Computed values

Calculations on Cs2LaAcO4 (P-3m1) with HSE06 yield a calculated smallest direct gap of 4.12 eV.